Computed values

r2SCAN gives Mg<sub>6</sub>ZrO<sub>8</sub> (space group Fm-3m, cubic) a zirconium 4d occupation number per atom of 1.9, an occupied Zr 4d band center relative to the valence band maximum of -3.20 eV, an oxygen 2p occupation number per atom of 5.3 and an occupied O 2p band center relative to the valence band maximum of -1.88 eV. r2SCAN gives Hf<sub>6</sub>Sn<sub>2</sub>Si (space group P-62m, hexagonal) an electronic density of states N(E<sub>F</sub>) with SO coupling of 0.34 per eV per atom. r2SCAN predicts that Na3Ce2YS6 (space group C2/m) has a density of states effective mass for electrons of 2.4 mₑ, an effective density of states in the conduction band at room temperature of 9.2e+19 cm⁻³, a ΔE to next CB (same spin) of 0.00 eV, an energy distance to the bottom of the conduction band of opposite spin of 0.13 eV, an effective mass of a hole (m*<sub>h</sub>) of 45 mₑ and a m<sub>dh</sub>* of 14 mₑ. r2SCAN predicts that CaAu7In2Si2 (space group C2/m) has an average QTAIM atomic volume of Ca of 14.4 Å^3, an average QTAIM atomic volume of Au of 25.2 Å^3, an average QTAIM atomic volume of In of 21.3 Å^3 and an average QTAIM atomic volume of Si of 11.1 Å^3.